First-principles data

[r2SCAN+rVV10 with HSE06 band edges] NaLi2CuBr4 [I-42m], H_i defect: no. of unpaired e⁻ (charge +1) = 0.00, no. of unpaired e⁻ (charge 0) = 1, no. of unpaired e⁻ (charge -1) = 0.00
[r2SCAN with HSE06 band edges] Mg2GaSbN4 [Pmn21], Si_Sb defect (remark: further charges may be stable): no. of unpaired e⁻ (charge 0) = 1, no. of unpaired e⁻ (charge -1) = 0.00
[r2SCAN with HSE06 band edges] Ba2SrWO6 [C2/m], Mn on W's site: no. of unpaired e⁻ (charge +1) = 4, no. of unpaired e⁻ (charge -2) = 3
[r2SCAN with HSE06 band edges] Zn3(AsO4)2 [P21/c], F on O's site, site 4e at 0.28 0.64 0.47: no. of unpaired e⁻ (charge +1) = 0.00, no. of unpaired e⁻ (charge 0) = 1, no. of unpaired e⁻ (charge -1) = 0.00